Formula  Symmetry  Case  Theory  Bulk modulus [GPa]
ThNF  #216  -  r2SCAN  171
OsTbB2  #62  -  PBE  206
Bi2SnZr5  #12  -  PBE  101
Fe2Y3B3O12  #230  -  r2SCAN+U  216
YEuON  #129  -  r2SCAN  131
Re2FeB2  Immm  no spin  r2SCAN  384
TaIrSi  F-43m  -  r2SCAN+rVV10  233
Cr2V3B2C3  #65  -  r2SCAN  313
PtSrSi  #198  -  r2SCAN  87
Bi4Au3Gd3  #220  -  r2SCAN  75
SnBeYb  #186  -  r2SCAN  61
Ca2EuNbO6  R3  -  r2SCAN  120